Simulation summary

[RPBE//r2SCAN+rVV10] β-phase Si₃N₄(0001) with surface group densities of 6.0 nm⁻² (NH₂) and 6.0 nm⁻² (NH), reaction N-H* + Zr(NMe2)4 → N-Zr(NMe2)3* + HNMe2 (first ligand exchange), slab model with a 1.50 nm² lateral cell (remark: not checked against measurements): adsorption energy before reaction (negative if bound) = 0.56 eV, reaction energy (from the separated reactants to the separated products) = 0.69 eV, reaction energy (from the separated reactants to the adsorbed products, before desorption) = 1.50 eV, desorption energy of the gaseous product = -0.81 eV